Simulation summary

r2SCAN meta-GGA gives DyCd2SbO6 (space group R3) a formation energy of -2.10 eV/atom.

r2SCAN meta-GGA gives Ti3CuAl3Ge2 (space group P-62m) a formation energy of -0.47 eV/atom.

r2SCAN meta-GGA gives IrAlSi (space group Pmn21) a formation energy of -0.73 eV/atom.

r2SCAN meta-GGA predicts that Y3Ga3Al (space group C2/m) has a formation energy of -0.72 eV/atom.